Q: What does Boltzmann transport at a constant relaxation time (r²SCAN's bands fitted to HSE06's, with spin-orbit coupling) give for ordered Cd0.8Zn0.2S (R3m, No. 160)?
A: The ratio of the best axis's peak power factor with electrons at 600 K to the worst axis's at that doping is 1.0, the ratio of the best axis's peak power factor with holes at 600 K to the worst axis's at that doping is 1.8 and the complexity factor with 10²¹ holes per cm³ at 600 K is 1.9.

Q: What does Boltzmann transport at a constant relaxation time (r²SCAN's bands fitted to HSE06's, with spin-orbit coupling) give for ordered Cd0.8Zn0.2Te (R3m, No. 160)?
A: The ratio of the best axis's peak power factor with electrons at 600 K to the worst axis's at that doping is 1.5, the ratio of the best axis's peak power factor with holes at 600 K to the worst axis's at that doping is 1.5 and the complexity factor with 10²¹ holes per cm³ at 600 K is 1.2.